{"formula": "wurtzite aluminium nitride", "sg": "P6_3mc, #186", "case": "Cr at the Al position (Cr_Al), charge 0, spin 3/2, about Cs symmetry, nucleus: Al with 4 N at 1.88 to 1.90 Å, 3.13 Å from the atom with the most spin, mean of 2 alike", "xc": "PBEsol on HSE06 geometries", "remark": "the isotropic part lacks core polarization", "²⁷Al isotropic hyperfine coupling constant [MHz]": 11.2, "b(²⁷Al) = (A∥ − A_iso)/2 [MHz]": 0.77}
{"formula": "alpha-aluminum(III) oxide", "case": "Mg at the Al position adjacent to N at the O position (Mg_Al–N_O), charge -1, spin 1/2, about C1 symmetry, nucleus: Al with 5 O at 1.88 to 1.97 Å and 1 N at 1.96 Å, 1.96 Å from the atom with the most spin", "xc": "DFT-HSE06", "remark": "the isotropic part lacks core polarization", "²⁷Al isotropic hyperfine coupling constant [MHz]": -14.4, "b(²⁷Al) = (A∥ − A_iso)/2 [MHz]": 1.58}